First-principles data

Formula  Symmetry  System  Theory  Remark  Result
H-capped silicon (100)-(2×1) surface, one H on each atom of the dimers  -  reaction Si-H* + Si3H8 → Si-SiH2(SiH3)* + SiH4, surface cell area 1.18 nm², p = 10 Pa  transition-state theory on HSE06-D3(BJ)//r²SCAN+rVV10  r2SCAN+rVV10 missed its lab check on sticking probabilities; with estimated vibrations  log10 of the rate constant of the reaction from the adsorbed state in s⁻¹ (250 °C) -9.0
InGaZnO₄ (amorphous, quench rate = 270 K/ps)  -  Ga atom (bonded to 4 O; 2.63 Å from the defect) at an O vacancy (charge +2; the missing O was bonded to 1 In, 1 Ga and 2 Zn; nearest metals In at 2.4 Å, Zn at 2.4 Å, Ga at 2.6 Å, Zn at 3.0 Å and Zn at 3.2 Å)  r2SCAN meta-GGA  such values missed their lab check; a learned potential made the glass  quadrupole coupling C_Q of ⁷¹Ga -20.0 MHz; field-gradient asymmetry η 0.64
Ag  Fm-3m  free-standing 1.51 nm diameter [110] nanowire, 30 atoms per repeat  r2SCAN meta-GGA  -  mean change in bond length on relaxing from the ideal cut -0.6 %; largest distance between nuclei across the wire 14.2 Å
α-Al₂O₃  -  K interstitial migration, path: the lowest for long-range travel within one plane, charge +1  DFT (PBEsol)  a rival form or path lies close; not checked against measurements  migration volume (positive if pressure raises the barrier) -1.8 Å³; slope of the migration barrier with tensile biaxial strain in the (001) plane 164 meV/%; slope of the migration barrier with tensile strain under uniaxial stress along [100] (minimum over orientations) -10 meV/%; slope of the migration barrier with tensile strain under uniaxial stress along [100] (maximum over orientations) 104 meV/%
ZrB₂  P6/mmm, No. 191  W_Zr  r2SCAN meta-GGA  -  Bader charge of W 0.97 e; magnetic moment of W 0.0 μB; relaxation volume -6.1 Å³; shortest W-B distance 2.52 Å; shortest W-Zr distance 3.15 Å
hexagonal GeO₂  -  V_O-Hᵢ, charge 0, spin 1/2, about C1 symmetry, nucleus: O with 2 Ge at 1.73 to 1.79 Å, 1.79 Å from the atom with the most spin  HSE06 hybrid DFT  this charge is never the stable one  principal ¹⁷O hyperfine value (smallest in size) -98.0 MHz; principal ¹⁷O hyperfine value (middle in size) -98.2 MHz; principal ¹⁷O hyperfine value (largest in size) -136 MHz; core-polarization part of the isotropic ¹⁷O hyperfine coupling 8.38 MHz
zinc-blende BN  -  Bᵢ, charge +2, spin 1/2, about C3v symmetry, nucleus: N with 4 B at 1.50 to 1.59 Å, 2.49 Å from the atom with the most spin, mean of 3 alike  HSE06 hybrid DFT  this charge is never the stable one  net p spin on the atom (in its PAW sphere) 0.012 electrons
alpha-GaN  -  Ir_Ga, N_defect = 1e20 cm^-3, charge state +2, free-carrier scattering omitted  PBEsol (partly with r²SCAN force constants) + T-matrix and Boltzmann transport  the same calculation in r2SCAN missed its lab check on dopants that give free carriers; the defect's scattering is probably a little low; from a small supercell, whose images affect the defect strongly  mean phonon-defect scattering rate from the force-constant change alone (1 THz) 0.039 ns⁻¹; mean phonon-defect scattering rate from the force-constant change alone (1.5 THz) 0.24 ns⁻¹; mean phonon-defect scattering rate from the force-constant change alone (2 THz) 0.97 ns⁻¹; mean phonon-defect scattering rate from the force-constant change alone (3 THz) 21 ns⁻¹; mean phonon-defect scattering rate from the force-constant change alone (4 THz) 71 ns⁻¹; mean phonon-defect scattering rate from the force-constant change alone (6 THz) 48 ns⁻¹